DFT results

| Crystal | Symmetry | Case | Theory | Remark | Result |
|---|---|---|---|---|---|
| NaKHCl | I-4m2 | - | PBEsol | doubtful: the cell and its end members may not have kept one structure | mixing energy relative to NaKCl2 and NaKH2 in the P4/mmm structure 28.25 meV atom⁻¹ |
| ottemannite Sn2S3 | - | (010) surface plane, 3.8 Å thick layer | PET-OMat-S (machine-learned potential) | - | surface energy σ 0.11 J m⁻² |
| La2LuScO6 | R3 | - | r²SCAN | - | volume per atom 16.2 A^3/atom |
| BiSb3Se4Te2 | - | neutral Se-site vacancy (site 2 of 4) in a sheet, 20-atom supercell | PBEsol | - | height difference Δz between the highest and lowest atoms 7.109 Å; mean radial shift ⟨Δr⟩ of the defect's first neighbours (negative if inward) -0.040 Å; maximum host-atom displacement 0.113 Å |
| ordered TiTa0.5Nb0.5Al6 | Pmmm | neutral Ti-site vacancy, 32-atom supercell | r²SCAN | - | mean radial shift ⟨Δr⟩ of the defect's first neighbours (negative if inward) -0.012 Å; maximum host-atom displacement 0.107 Å |
| ordered Zr0.5Ti0.5N | P4/mmm | at a (001) biaxial strain of +1.5% | r²SCAN | - | DOS within ~0.4 eV of EF 0.409 states/eV per atom |
| PdNi5 | C2/m | (100) surface plane, 6.2 Å thick layer | PBE | - | net magnetic moment μ 0.66 μB per atom |
| MnBi | P6_3/mmc | (11-20) surface plane, 8.4 Å thick layer | LDA | - | work function Φ 4.43 eV |